DFT results

When trigonal ZnMgO2 (P3m1) (under uniaxial strain of +1.5% in the [0001] direction) is calculated with rigid-ion Morse (force field), the E_strain is 0.628 meV per atom and the uniaxial stress (+ tensile, − compressive) is 1.206 GPa.
When rhombohedral MgGeN2 (R-3m) (ε_biax = +1.5% in the (10-10) plane) is calculated with N12, the E_strain is 5.447 meV per atom and the average in-plane stress (tensile positive) is 6.388 GPa.
We ran PBEsol on antifluorite K2S (under uniaxial strain of +2% in the [111] direction) and found that its E_strain is 0.891 meV per atom and its uniaxial stress (+ tensile, − compressive) is 0.457 GPa.
We ran PET-OMat-S (machine-learned potential) on Sc3GaAlN5 (R3m) (+3% uniaxial strain along [0001]) and found that its E_strain is 9.267 meV per atom and its uniaxial stress (+ tensile, − compressive) is 7.581 GPa.
We ran MACE-MPA-0+D3(BJ) (machine-learned potential) on orthorhombic Y2La2O4TeSe (Amm2) (ε_biax = +2% in the (001) plane) and found that its E_strain is 8.883 meV per atom and its average in-plane stress (tensile positive) is 3.523 GPa.
We ran PET-OMAD-S (machine-learned potential) on tetragonal AlInSb2 (P-4m2) (ε_biax = +1% in the (001) plane) and found that its E_strain is 1.319 meV per atom and its average in-plane stress (tensile positive) is 0.674 GPa.
When LiCu2BiS4 (I-42m) (+1.5% biaxial strain in the (001) plane) is calculated with HSE06, the E_strain is 1.529 meV per atom and the average in-plane stress (tensile positive) is 0.778 GPa.
We ran SevenNet-0 (machine-learned potential) on orthorhombic NbBiO4 (Cmc21) (+2.25% uniaxial deformation along [010], cell otherwise fixed) and found that its E_strain is 1.621 meV per atom and its uniaxial stress (+ tensile, − compressive) is 1.540 GPa.
We ran MS0 on orthorhombic MgSiN2 (ε_biax = +0.8% in the (001) plane) and found that its E_strain is 1.530 meV per atom and its average in-plane stress (tensile positive) is 3.312 GPa.
When monoclinic SnGeSTe (Pm) (ε_biax = -1% in the (100) plane) is calculated with rev-vdW-DF2, the E_strain is 0.950 meV per atom and the average in-plane stress (tensile positive) is -0.545 GPa.
We ran PET-MAD-S 1.6 (machine-learned potential) on 4H-SiC (P63mc) (ε_biax = -0.5% in the (10-10) plane) and found that its E_strain is 0.889 meV per atom and its average in-plane stress (tensile positive) is -2.668 GPa.
We ran PBEsol on monoclinic ThLi2Rb2O4 (C2/m) (ε_biax = +0.75% in the (010) plane) and found that its E_strain is 0.683 meV per atom and its average in-plane stress (tensile positive) is 0.905 GPa.
When monoclinic NbAs2 (C2/m) (ε_biax = +0.5% in the (001) plane) is calculated with optPBE-vdW, the E_strain is 0.675 meV per atom and the average in-plane stress (tensile positive) is 1.306 GPa.
We ran r2SCAN on In4Al2NSbAs4 (Pm) (+1% uniaxial strain along [100]) and found that its E_strain is 0.663 meV per atom and its uniaxial stress (+ tensile, − compressive) is 0.868 GPa.
We ran PBEsol on tetragonal CdLiPTe4 (I-4) (under uniaxial strain of -0.8% in the [110] direction) and found that its E_strain is 0.083 meV per atom and its uniaxial stress (+ tensile, − compressive) is -0.107 GPa.
We ran PET-MAD-S 1.6 (machine-learned potential) on antifluorite Mg2Si (-3.6% uniaxial deformation along [001], cell otherwise fixed) and found that its E_strain is 11.66 meV per atom and its uniaxial stress (+ tensile, − compressive) is -5.037 GPa.